First-principles data

Crystal, Space group, Case, Method, Result
SnSiO4, C2221, -, r2SCAN+rVV10, calculated energy gap 3.57 eV
HfZr3O8, Pmm2, +1% biaxial strain in the (010) plane, PET-OMat-S (machine-learned potential), softest optical mode frequency at q = 0 (negative if unstable) 30.38 cm⁻¹
PbCo2ZrO6, P4/mmm, -, PBE+U, density of states N(E) averaged over approximately EF ± 0.2 eV 0.124 states/eV per atom; spin polarization near EF 92.62 %
rock-salt ScS, #225, -, PET-OMat-S (machine-learned potential), Voigt–Reuss–Hill shear modulus 39.81 GPa; Young's modulus (Voigt–Reuss–Hill average) 105.1 GPa; c11 219.5 GPa; c12 36.29 GPa; c44 21.01 GPa